Calculated properties

When the (10-11) surface of Cu4Al (P-3m1) (9.0 Å film) is calculated with r²SCAN, the specific surface energy is 1.45 J m-2.